At the harmonic transition-state theory on rev-vdW-DF2 level, CH3NCHCH* → CH3NCHC* + H* on Co/Si-terminated CoSi(100) (remark: this method missed its lab check on barriers; the barrier may be too low, as DFT didn't follow the whole path) shows a 200 °C forward rate constant, log10(k/s⁻¹) of 8.2, a 300 °C forward rate constant, log10(k/s⁻¹) of 9.1, a 400 °C forward rate constant, log10(k/s⁻¹) of 9.7 and a log10 k_b (s⁻¹ per site, unit coverages) at 300 °C of 7.5.